Computed values

When hexagonal Ru<sub>2</sub>Rh (P-6m2) is calculated with HSEsol, the density of electronic states g(E) within roughly 0.2 eV on either side of the Fermi level is 0.673 states/eV per atom.

We ran GGA-PBEsol on A15 Zr<sub>3</sub>Au and found that its density of electronic states g(E) within roughly 0.2 eV on either side of the Fermi level is 1.033 states/eV per atom.

We ran HSE12 on BaCuAs2 (Cmcm) (-1% biaxial strain in the (001) plane) and found that its density of electronic states g(E) within roughly 0.2 eV on either side of the Fermi level is 0.207 states/eV per atom.

We ran MS-PBEl on tetragonal ScNbAs (P4/nmm) and found that its density of electronic states g(E) within roughly 0.2 eV on either side of the Fermi level is 0.540 states/eV per atom.

We ran OFR2 on orthorhombic ScGeSe<sub>3</sub> (Cmc2<sub>1</sub>) (+1% (010) biaxial strain) and found that its density of electronic states g(E) within roughly 0.2 eV on either side of the Fermi level is 0.264 states/eV per atom.

When Y2PdAuAl4 (Amm2) is calculated with AM05, the density of electronic states g(E) within roughly 0.2 eV on either side of the Fermi level is 0.263 states/eV per atom.

We ran DFT-LDA on tetragonal MnFeTe<sub>2</sub> (P-4m2) and found that its density of electronic states g(E) within roughly 0.2 eV on either side of the Fermi level is 0.610 states/eV per atom, its average electron speed at the Fermi level is 3.225 10⁵ m/s, its spin polarisation in the vicinity of the Fermi level is 20.94 % and its largest local spin magnetic moment μ<sub>spin</sub> is 2.093 μB.

When rhombohedral Ga<sub>2</sub>NAs (R3m) is calculated with mBEEF, the density of electronic states g(E) within roughly 0.2 eV on either side of the Fermi level is 0.118 states/eV per atom.

When tetragonal PdAuIn<sub>2</sub> (P4/mmm) (under 5 GPa) is calculated with vdW-DF3-opt2, the density of electronic states g(E) within roughly 0.2 eV on either side of the Fermi level is 0.268 states/eV per atom and the average electron speed at the Fermi level is 10.36 10⁵ m/s.

When CaAlGa3 (I-4m2) is calculated with r2SCAN meta-GGA, the density of electronic states g(E) within roughly 0.2 eV on either side of the Fermi level is 0.229 states/eV per atom, the unscreened plasma energy averaged over polarisation directions is 4.931 eV, the intraband plasma frequency ω<sub>p</sub> (E ∥ ab) is 5.638 eV, the unscreened plasma frequency along c is 3.061 eV, the directionally averaged resistivity–mean free path product is 19.32 10⁻¹⁶ Ω m² and the resistivity–mean free path product in the basal plane is 15.32 10⁻¹⁶ Ω m².

When tetragonal La<sub>4</sub>Ag<sub>3</sub>Zn (P4/mmm) is calculated with r2SCAN meta-GGA, the density of electronic states g(E) within roughly 0.2 eV on either side of the Fermi level is 0.874 states/eV per atom.

We ran DFT-LDA on tetragonal CaCu<sub>2</sub>Zn<sub>2</sub>B (P4/mmm) and found that its density of electronic states g(E) within roughly 0.2 eV on either side of the Fermi level is 0.266 states/eV per atom.